Y2ScMgC (P4/mmm)
functional: r²SCAN
Sc atomic magnetic moment μ(Sc): 0.04 μ_B
Mg atomic magnetic moment μ(Mg): 0.06 μ_B

thallium silver gold fluoride TlAgAu₂F₈ (No. 82)
functional: r2SCAN shifted to the HSE06 gap
RI (long-wavelength limit): 1.94
high-frequency dielectric constant: 3.75
RI at 589 nm: 2.07
optical birefringence (λ → ∞): 0.392
double refraction for 589 nm light: 0.534
Abbe value: 6.6

C20H30F6FeP (C2/m)
functional: r2SCAN+rVV10
density of states effective mass for electrons: 16 m_0
Nc at room temperature: 1.5e+21 cm⁻³
energy difference from the first conduction band to the next with the same spin: 2.04 eV
separation between Ec↑ and Ec↓: 1.34 eV
m*_DOS,h: 11 m_0
Nv at room temperature: 9.1e+20 cm⁻³

Hf-Mn-Pd compound HfMn₂Pd₈ (No. 12)
functional: r²SCAN
V/N: 15 Å³ per atom

Sc-Mg-Mo compound Sc₂MgMo (No. 47)
functional: r²SCAN
Im ε_inter at ħω = 0.5 eV: 71
Im ε_inter at ħω = 0.75 eV: 63
Im ε_inter at ħω = 1 eV: 31
Im ε_inter at ħω = 1.25 eV: 20
Im ε_inter at ħω = 1.5 eV: 16
Im ε_inter at ħω = 2 eV: 16

ordered Sr₀.₂₅Ca₀.₇₅Zn (No. 123)
functional: r²SCAN
avg. Bader charge (Sr): 1.22 e
avg. Bader charge (Ca): 1.29 e
avg. Bader charge (Zn): -1.27 e

ordered Mg₀.₁₈₇₅Zn₀.₈₁₂₅ (No. 38)
functional: r²SCAN
volume-normalized absorption cross section of a small nanosphere in water (400–700 nm): 5.8 μm²/μm³
volume-normalized absorption cross section of a small nanosphere in water (700–1350 nm): 0.63 μm²/μm³

Mg-Pd-Sn compound MgPd₄Sn₅ (No. 12)
functional: r²SCAN
lightness (L*): 84
CIE 1976 a* coordinate: -1
b* (CIELAB color): 5
C*ab: 5

Pd8AlP2 (C2/m)
functional: r²SCAN
ωp: 3.90 eV
rms electron group velocity at EF: 5.18 ×10⁵ m/s
λ × ρ0: 17.9 ×10⁻¹⁶ Ω m²
plasma frequency along the direction where it is lowest: 3.55 eV
maximum Drude plasma frequency: 4.15 eV
resistivity × MFP along the best axis: 16.1 ×10⁻¹⁶ Ω m²

scandium titanium phosphide ScTiP (No. 129)
functional: r²SCAN
interband ε2 averaged over 800–2500 nm: 26

lanthanum bismuth nitride La₃BiN (No. 221)
functional: r2SCAN+rVV10
unscreened Drude ħω_p: 4.88 eV
position of the lowest plasmon resonance: 2.24 eV
transparency bandwidth above the plasmon resonance: 0.00 eV
plasmonic FOM (−Re ε/Im ε) at 633 nm: 0.08
opaque-surface solar absorptance α_sol: 48 %
T_lum (film thickness 10 nm): 64 %

molybdenum manganese carbide Mo₂Mn₂₁C₆ (No. 225)
functional: r²SCAN
ωp: 1.13 eV
rms electron group velocity at EF: 1.14 ×10⁵ m/s
λ × ρ0: 48.8 ×10⁻¹⁶ Ω m²
current spin polarisation P: 47 %

CrPSe₄ (No. 2)
functional: r2SCAN+rVV10
energy above the convex hull: 51 meV atom⁻¹
crystal binding energy relative to isolated atoms: 3.39 eV per atom
density ρ: 4.40 g/cm³

ordered BaSb₀.₅As₀.₅ (No. 63)
functional: HSE06
calculated Eg: 0.0 eV

rubidium ytterbium iodide Rb₄YbI₆ (No. 167)
functional: r2SCAN shifted to the HSE06 gap + spin-orbit coupling
calculated blueshift of the absorption onset from the bandgap: 0.45 eV
direct absorption onset at α = 10 μm⁻¹: 6.85 eV
α at 589 nm (direct transitions only): 0.00 per μm
photovoltaic efficiency limit of a 0.5 μm film from direct optical transitions: 4.8 %

scandium palladium silicide Sc₂Pd₂Si (No. 15)
functional: r²SCAN
principal component of the electric field gradient at the scandium site: -2.20 ×10²¹ V/m²
(Vxx − Vyy)/Vzz at the Sc site: 0.52
Sc quadrupolar coupling constant CQ (absolute value): 11.7 MHz
highest nuclear quadrupole resonance frequency of scandium: 2.44 MHz
principal component of the electric field gradient at the palladium site: 12.4 ×10²¹ V/m²
(Vxx − Vyy)/Vzz at the Pd site: 0.53

nickel aluminum silicide Ni₅AlSi₂ (No. 55)
functional: r²SCAN
shortest Ni–Si distance: 2.36 Å
shortest Ni–Al distance: 2.38 Å

Y-Sc-Cu compound YSc₄Cu₅ (No. 123)
functional: r²SCAN
V/N: 18 Å³ per atom

lithium americium oxide Li₈AmO₆ (No. 148)
functional: r²SCAN
shortest Li–O distance: 1.88 Å
shortest Am–O distance: 2.24 Å

BaTa2O3(PO4)2 (R-3m)
functional: r²SCAN
Ta quadrupolar coupling constant CQ (absolute value): 510 MHz
highest nuclear quadrupole resonance frequency of tantalum: 109 MHz
principal component of the electric field gradient at the phosphorus site: -3.66 ×10²¹ V/m²
(Vxx − Vyy)/Vzz at the P site: 0.00

Zr2AgSn (P4/mmm)
functional: r²SCAN
principal component of the electric field gradient at the zirconium site: 4.74 ×10²¹ V/m²
(Vxx − Vyy)/Vzz at the Zr site: 0.72
Zr quadrupolar coupling constant CQ (absolute value): 20.2 MHz
highest nuclear quadrupole resonance frequency of zirconium: 5.59 MHz
principal component of the electric field gradient at the silver site: -6.68 ×10²¹ V/m²
(Vxx − Vyy)/Vzz at the Ag site: 0.00

KNaCdO2 (C2/m)
functional: r²SCAN
Na quadrupolar coupling constant CQ (absolute value): 2.93 MHz
highest nuclear quadrupole resonance frequency of sodium: 1.53 MHz
principal component of the electric field gradient at the cadmium site: 31.3 ×10²¹ V/m²
(Vxx − Vyy)/Vzz at the Cd site: 0.32

Nb-Pd-Cu compound NbPd₆Cu₅ (No. 65)
functional: r²SCAN
Im ε_inter at ħω = 0.5 eV: 45
Im ε_inter at ħω = 0.75 eV: 37
Im ε_inter at ħω = 1 eV: 36
Im ε_inter at ħω = 1.25 eV: 51
Im ε_inter at ħω = 1.5 eV: 42
Im ε_inter at ħω = 2 eV: 34

lutetium osmium boride LuOsB₂ (No. 62)
functional: r²SCAN
incompressibility: 230 GPa

calcium cerium molybdenum oxide Ca₂CeMoO₆ (No. 14)
functional: r2SCAN+U shifted to the HSE06 gap
refractive index at 589 nm for light polarized nearly perpendicular to the ab plane: 2.05
real part of the refractive index for E ∥ b at 589 nm: 2.63
refractive index at 589 nm in a direction 8° from the a axis: 2.57

CrO₆SeSr (No. 5)
functional: r²SCAN
shortest Se–O distance: 1.78 Å
shortest Cr–O distance: 1.83 Å
shortest Sr–O distance: 2.50 Å

C₉H₁₄Cl₃HgN (No. 40)
functional: r2SCAN+rVV10 shifted to the HSE06 gap
na(589 nm): 1.63
real part of the refractive index for E ∥ b at 589 nm: 1.84
refractive index along the c axis at 589 nm: 1.81

SrLa2Pt9 (R-3m)
functional: r²SCAN
modulus of elasticity in shear: 54.0 GPa
E: 146 GPa
Poisson ratio: 0.35
density ρ: 15.2 g/cm³
B: 163 GPa
elastic anisotropy (universal index): 0.40

lithium samarium osmium oxide LiSm₂OsO₆ (No. 14)
functional: r²SCAN
bulk/shear modulus ratio: 2.07
longitudinal sound velocity: 5.10 km/s
sound velocity vT (shear mode): 2.77 km/s
Debye-averaged speed of sound: 3.09 km/s
Debye temperature: 404 K
minimum lattice thermal conductivity: 1.1 W/(m K)

sodium lead fluoride Na₂PbF₆ (No. 136)
functional: r²SCAN
occupation n_6s per Pb atom: 0.8
Pb 6s-band center vs. VBM (occupied states): -5.49 eV
occupation n_6p per Pb atom: 0.7
Pb 6p-band center vs. VBM (occupied states): -2.32 eV
occupation n_2p per F atom: 5.6
F 2p-band center vs. VBM (occupied states): -0.88 eV

C₂₁H₁₂OS₂ (No. 13)
functional: r2SCAN+rVV10
electron effective mass m*: 1.80 m_0

face-centered cubic Ho
functional: r²SCAN
ωp: 4.47 eV
rms electron group velocity at EF: 4.16 ×10⁵ m/s
λ × ρ0: 10.4 ×10⁻¹⁶ Ω m²